{"compound": "am-Al₂O₃ with 7.2 F per nm² of surface", "system": "reaction Al(OCH3)2* + F* + Si(CH3)3(OCH3)(g) → Al(OCH3)3* + SiF(CH3)3(g) at a top Al atom (originally bonded to 2 O and 2 F), simulation cell with a 1.11 nm² cross-section parallel to the surface", "method": "RPBE//r2SCAN+rVV10", "remark": "not checked against measurements; a state may be metastable; one patch of a glass that a learned potential made; the surface is metastable, as it has a lower form", "ΔE_uptake of the ligand [eV]": 0.54}
{"compound": "molybdenum–hafnium neutral-atom pair in isolation", "system": "zero of energy at infinitely separated atoms, lowest electronic state obtained", "method": "scalar-relativistic LDA", "remark": "not checked against measurements", "pair potential V(r) at r = 0.8 Å [eV]": 586.2, "pair potential V(r) at r = 0.9 Å [eV]": 344.8, "pair potential V(r) at r = 1 Å [eV]": 204.0}
{"compound": "clean Cu(111)", "system": "F atom (bonded to N; one of 2 alike) of intact adsorbed NF2, surface coverage 1.14 nm⁻²", "method": "RPBE ΔSCF on r2SCAN+rVV10 geometries", "remark": "its lab check passed, but had no case like this", "F 1s core-level binding energy relative to E_F (calibrated against one experimental peak) [eV]": 684.42}
{"compound": "non-crystalline InGaZnO₄", "system": "O atom (bonded to 1 In and 2 Ga; 2.68 Å from the defect) at an O vacancy (charge +2; the missing O was bonded to 1 In, 1 Ga and 1 Zn; nearest metals Ga at 2.3 Å, In at 2.5 Å, Zn at 2.7 Å, Ga at 2.7 Å and Ga at 3.2 Å)", "method": "HSE06 on r2SCAN geometries", "remark": "such values missed their lab check; a learned potential made the glass", "¹⁷O C_Q [MHz]": 6.47}
{"compound": "molybdenum (Mo)", "space_group": "Im3̄m, #229", "system": "Mg_Mo at a ⟨100⟩-type edge dislocation, b = ⟨100⟩, ξ ∥ ⟨011⟩, (011) glide plane, defect repeated periodically every 8.9 Å along the line", "method": "GGA-PBEsol", "remark": "the same calculation in r2SCAN missed its lab check in other metals", "dislocation binding energy E_b (E_b > 0 means attraction) [eV]": 0.92}
{"compound": "amorphous In-Zn oxide (In:Zn = 1:1)", "system": "H atom (of a hydroxyl; nearest O at 0.973 and 2.19 Å; its O has In at 2.25 Å (which has 5 O), In at 2.31 Å (5 O), In at 2.50 Å (5 O)) at interstitial H (charge -1; as a hydroxyl; nearest metals In at 2.6 Å, Zn at 2.6 Å, In at 2.6 Å, Zn at 2.7 Å and In at 2.9 Å)", "method": "r²SCAN", "remark": "such values missed their lab check, which had only other elements; a learned potential made the glass; it may ionize in a larger cell; metals trap two of the electrons, and in HSE06 such forms are almost never as stable as charge +1", "²H quadrupole coupling constant C_Q [MHz]": 0.278, "electric-field-gradient (EFG) asymmetry η": 0.03}
{"compound": "Hf₀.₅Zr₀.₅O₂:(La,W) in the polar Pca2₁ phase, on 12.5% and 6.25% of cation sites respectively", "system": "relaxed lattice parameters and positions (zero stress), one Hf₁₃Zr₁₃La₄W₂O₆₄ SQS, no configurational averaging", "method": "HSE", "remark": "not checked against measurements", "a [Å]": 5.376, "b-axis length [Å]": 5.118, "cell length c [Å]": 5.159}
{"compound": "zinc-blende indium(III) phosphide", "space_group": "F4̄3m, #216", "system": "In vacancy defect (Vac_In), charge 0, spin 1/2, about Cs symmetry, nucleus: In with 4 P at 2.55 to 2.56 Å, 4.33 Å from the atom with the most spin", "method": "HSE", "remark": "a lower, rearranged state exists; the state is in doubt; the isotropic part lacks core polarization", "¹¹⁵In hyperfine A-tensor eigenvalue with the smallest absolute value [MHz]": 140, "principal ¹¹⁵In hyperfine coupling constant of intermediate magnitude [MHz]": 142, "largest-magnitude principal value of the ¹¹⁵In hyperfine tensor [MHz]": 159}